## Bi2O3 (bismuth sesquioxide) (space group R-3c, no. 167)
HSE06 results
calculated lowest direct bandgap: 3.737 eV
measured: Bi2O3 (β, tetragonal, P-421c): band gap 2.58 eV

## La2Sr3O5Te (space group P4/mmm, no. 123)
HSE06 results
calculated lowest direct bandgap: 1.728 eV
median ħω of optical transitions: 7.045 eV